When TaNbCN (space group P3m1, No. 156) (4:4 superlattice) is calculated with DFT-PBE, the heat of formation is -0.70 eV/atom.

We ran MACE-MPA-0 (machine-learned potential) on Pb4SSeTe2 (space group Pm, No. 6) and found that its heat of formation is -0.47 eV/atom.

We ran DFT-PBE on Sn2SiGeC4 (space group P3m1, No. 156) (2:2 superlattice) and found that its me* is 0.35 m_e.

We ran DFT-PBE on ThCr2Si2-type BaNi2As2 and found that its V/N is 20.5 Å³/atom.